DFT results

unsupported 6-cation-layer ZrO2 (-111) slab cleaved from the monoclinic P21/c phase, with 2 H2O taken up on each face, doped with 1 La for Zr and 1 interstitial H per 44 Å² cell, dopants in the outermost cation layer; r2SCAN on r2SCAN+rVV10 geometries (remark: not checked against measurements); solution energy E_sol referenced to h-La2O3, H2O and m-ZrO2: -0.663 eV per La
freestanding AlN thin film with (0001) orientation and 7 cation layers derived from the wurtzite structure (P63mc), 2×2 cell, with 3 × (OH⁻ added on the positive face and H⁺ added on the negative face), doped with 1 La for Al per 33 Å² cell, dopants in the outermost cation layer at the polarization's negative face; LDA on r2SCAN+rVV10 geometries (remark: not checked against measurements; includes a lasting rearrangement of the host); solution energy (taking up rock-salt LaN and giving off wurtzite AlN): 1.407 eV per La